We ran RPBE ΔSCF on r2SCAN+rVV10 geometries on an O atom (in ClMoO2; bonded to Mo, and to 3 Mo of the surface; one of 2 alike) of reacted MoO2Cl2 (split into ClMo (on Mo), 2 × O (on Mo) and Cl (on Mo)) on bare Mo(110) slab (coverage 0.89 per nm²) (remark: its lab check passed, but had no case like this; other products may be lower) and found that its core-level O 1s binding energy (from the Fermi level, calibrated to one measured line) is 530.59 eV.
We ran PBEsol ΔSCF on r2SCAN+rVV10 geometries on an O atom (bonded to H and C, and to Si of the surface) of intact adsorbed EtOH on dehydrated amorphous SiO2 surface exposing strained silicon atoms and bearing 1.4 free OH groups per square nanometer (coverage 0.69 per nm²) (remark: its lab check passed, but had no case like this; one small patch, and a learned potential made the glass; the surface is metastable, as it has a lower form) and found that its core-level O 1s binding energy (from the vacuum level of the adsorbate-free surface, calibrated to one measured line) is 541.16 eV and its core-level O 1s binding-energy shift (relative to the substrate's own line) is 2.98 eV.
When a surface O atom (bonded to 3 Al; accepting an H bond from O; 2.9 Å below the adsorbate-free surface's top heavy atom) beside intact adsorbed Si2Cl6 on a-Al2O3 functionalized with OH at 7.2 groups/nm² (coverage 0.90 per nm²) is calculated with PBEsol ΔSCF on r2SCAN+rVV10 geometries (remark: its lab check passed, but had no case like this; one small patch, and a learned potential made the glass; the surface is metastable, as it has a lower form; a bond of the surface opens), the core-level O 1s binding energy (from the vacuum level of the adsorbate-free surface, calibrated to one measured line) is 536.04 eV and the core-level O 1s binding-energy shift (relative to the substrate's own line) is 0.00 eV.
We ran PBEsol ΔSCF on r2SCAN+rVV10 geometries on a surface O atom (bonded to 3 Ru, and to Mo of the adsorbate; 0.1 Å above the adsorbate-free surface's top heavy atom) beside intact adsorbed MoF6 on O(2×2)/Ru(0001) surface with hcp-site O at 1/4 ML coverage (coverage 0.99 per nm²) (remark: its lab check passed, but had no case like this; partly dissociated, with a bond stretched by over 18%) and found that its core-level O 1s binding energy (from the Fermi level, calibrated to one measured line) is 530.92 eV.
We ran HSE06 ΔSCF on r2SCAN+rVV10 geometries on a surface O atom (bonded to H and Ga, and to Si of the adsorbate; 0.2 Å above the adsorbate-free surface's top heavy atom) beside intact adsorbed SiH2I2 on amorphous InGaZnO4 with 6.9 OH per nm² (coverage 0.86 per nm²) (remark: its lab check passed, but had no case like this; one small patch, and a learned potential made the glass; the surface is metastable, as it has a lower form; at best metastable, as a reacted form is lower) and found that its core-level O 1s binding energy (from the vacuum level of the adsorbate-free surface, calibrated to one measured line) is 538.49 eV and its core-level O 1s binding-energy shift (relative to the substrate's own line) is 3.95 eV.
When a surface O atom (bonded to 2 H and Hf; 0.5 Å above the adsorbate-free surface's top heavy atom) beside intact adsorbed CoCp(CO)2 on hydroxyl-covered monoclinic HfO2(-111) with OH densities of 2.3 nm⁻² (terminal) and 2.3 nm⁻² (bridging) (coverage 0.76 per nm²) is calculated with HSE06 ΔSCF on r2SCAN+rVV10 geometries (remark: its lab check passed, but had no case like this; a bond of the surface opens; less sure, as electrons probably drifted into a level that the hole pulls down), the core-level O 1s binding energy (from the vacuum level of the adsorbate-free surface, calibrated to one measured line) is 539.81 eV and the core-level O 1s binding-energy shift (relative to the substrate's own line) is 4.61 eV.
When a surface O atom (bonded to 3 Zr, and to Zr of the adsorbate; 0.8 Å below the adsorbate-free surface's top heavy atom) beside the adsorbed product of the step O-H* + ZrCp(NMe2)3 → O-Zr(C5H5)(NMe2)2* + HNMe2 on hydroxylated (-111) surface of monoclinic ZrO2 with 4.5 bridging OH groups per nm² (coverage 0.75 per nm²) is calculated with PBEsol ΔSCF on r2SCAN+rVV10 geometries (remark: its lab check passed, but had no case like this; the product may have lower forms), the core-level O 1s binding energy (from the vacuum level of the adsorbate-free surface, calibrated to one measured line) is 534.77 eV and the core-level O 1s binding-energy shift (relative to the substrate's own line) is -0.06 eV.